Task: estimate the DFT-PBEsol result for Mo1 Ni4 V8 W3 in I4/mmm (remark: doubtful: the cell and its end members may not have kept one structure).
Answer: alloy formation enthalpy from the P4/mmm parent compounds V$_2$MoNi and V$_2$WNi 0.157 meV/atom

Task: estimate the DFT-HSE06 result for V8Mo3WNi4 in I4/mmm (remark: doubtful: the cell and its end members may not have kept one structure).
Answer: alloy formation enthalpy from the P4/mmm parent compounds V$_2$MoNi and V$_2$WNi 1.234 meV/atom